Task: estimate the r2SCAN+rVV10 result for orthorhombic AgMgRbS2 (Cmme).
Answer: volume per atom 25.3 A^3/atom

Task: estimate the r2SCAN result for tetragonal NbRh5Y2Zn2 (P4/mbm).
Answer: spectral position of the reflectivity minimum 440 nm and reflectance R(λ_dip) 45 %